AlN (aluminum nitride) [No. 186], ordered alloy with yttrium at a site fraction x = 1/8 on the aluminum sublattice, wurtzite structure, neutral Al7YN8 cell of symmetry P3m1, in shear on (10-10) along [-12-10], other stresses relaxed
functional: PBEsol
Cauchy shear stress τ under 21% shear deformation: 11.1 GPa
Cauchy shear stress τ under 24.5% shear deformation: 11.5 GPa
Cauchy shear stress τ under 26.2% shear deformation: 11.4 GPa
Cauchy shear stress τ under 28% shear deformation: 10.8 GPa

TaN (tantalum nitride) [No. 187], WC-type structure, in shear on (11-22) along [-1-123], other stresses relaxed
functional: PBEsol
Cauchy shear stress τ under 21% shear deformation: 63.5 GPa
Cauchy shear stress τ under 24.5% shear deformation: 70.7 GPa
Cauchy shear stress τ under 28% shear deformation: 73.3 GPa
Cauchy shear stress τ under 29.8% shear deformation: 72.3 GPa
Cauchy shear stress τ under 31.5% shear deformation: 68.3 GPa

Si (silicon) [No. 227], ordered alloy with germanium at a site fraction x = 1/8 on the silicon sublattice, neutral Si7Ge cell of symmetry P-43m, in shear on (111) along [11-2], other stresses relaxed
functional: r²SCAN
Cauchy shear stress τ under 1.4% shear deformation: 0.82 GPa
Cauchy shear stress τ under 3.5% shear deformation: 1.97 GPa
Cauchy shear stress τ under 7% shear deformation: 3.75 GPa
Cauchy shear stress τ under 10.5% shear deformation: 5.25 GPa
Cauchy shear stress τ under 14% shear deformation: 6.43 GPa
Cauchy shear stress τ under 17.5% shear deformation: 7.31 GPa

Ge [Fd-3m], in shear on (111) along [11-2], other stresses relaxed
functional: RPBE
Cauchy shear stress τ under 1.4% shear deformation: 0.51 GPa
Cauchy shear stress τ under 3.5% shear deformation: 1.24 GPa
Cauchy shear stress τ under 7% shear deformation: 2.35 GPa
Cauchy shear stress τ under 10.5% shear deformation: 3.30 GPa
Cauchy shear stress τ under 14% shear deformation: 4.02 GPa
Cauchy shear stress τ under 17.5% shear deformation: 4.50 GPa

InP [F-43m], in shear on (110) along [1-10], other stresses relaxed
functional: PBEsol
Cauchy shear stress τ under 42% shear deformation: 4.53 GPa
Cauchy shear stress τ under 45.5% shear deformation: 4.41 GPa